Computed values

According to DFT-r2SCAN, In2AlAs2Sb [P3m1] (-1.6% biaxial strain in the (0001) plane) has an energy relative to the unstrained cell of 5.537 meV/atom and a mean in-plane stress, positive in tension of -1.964 GPa.
At the r2SCAN+rVV10 level, β-CdH₂O₂ (+1.5% [112̄0] uniaxial strain) shows an energy relative to the unstrained cell of 0.520 meV/atom and a uniaxial stress, positive in tension of 1.312 GPa.
At the PET-OMAD-S (machine-learned potential) level, Pt₃Cd₇ [Im3̄m, #229] (remark: without LO-TO splitting) shows a top optical phonon of 196 cm-1.
According to DFT-r2SCAN, Pt₂NiCu₉ [P4/mmm, #123] has a calculated band gap of 0.00 eV.